{"formula": "rock-salt GaN co-doped with 8.33 at.% Li and 16.7 at.% Ti (cation basis)", "case": "stress-free, one quasi-random Ga36Ti8Li4N48 cell", "xc": "r2SCAN+rVV10", "remark": "not checked against measurements", "a-axis lattice constant [Å]": 4.222}
{"formula": "4H-silicon carbide", "case": "Sc–P complex (Sc_Si–P_C), 4H polytype, charge +1, spin 1/2, on the quasi-cubic site of C and the quasi-cubic site of Si, about Cs symmetry, nucleus: Sc with 4 C at 2.07 to 2.37 Å and 1 P at 2.43 Å, part of the defect, 2.14 Å from the atom with the most spin", "xc": "PBEsol on HSE06 geometries", "remark": "not checked against measurements", "scandium-45 quadrupole coupling constant (QCC) [MHz]": 13.7}
{"formula": "the aqueous cleavage of the Si-O bond of Si(OH)2-O in the ring Si(OH)2O(SiH2O) (a cluster model of strained SiO2) by water (helped by NH3)", "case": "3 further explicit waters, etchant at 1 mol/L, associative path", "xc": "LC-ωPBE-D3(BJ)/SMD//B3LYP-D4", "remark": "this method missed its lab check", "ΔG‡(25 °C, largest rise from reactants or any earlier minimum) [kJ/mol]": 26.2, "per-bond log10 TST rate (rate in s⁻¹) for 1 M etchant at T = 25 °C": 8.2}
{"formula": "As substituting for one Ti atom at a depth of 0.4 Å in Si/Ti-terminated TiSi(210)", "case": "axes b < c < a", "xc": "rev-vdW-DF2", "remark": "this method missed its lab check on pure metals", "substitution energy of As for Ti (As referenced to gas-phase AsH3 minus 3/2 H2, Ti to solid Ti) [eV]": 1.05, "energy change on moving the impurity to this site from an equivalent site 5.1 Å below the surface [eV]": -1.99}